Calculated properties

Compound	Space group	Theory	Modulus of rigidity (G) [GPa]	E [GPa]	Poisson's ratio (μ)	ρ [g/cm³]	Bulk modulus of elasticity [GPa]	A^U
Ba3ScZn4	P4/mmm	DFT-r2SCAN	18.7	46.8	0.25	5.16	30.7	0.44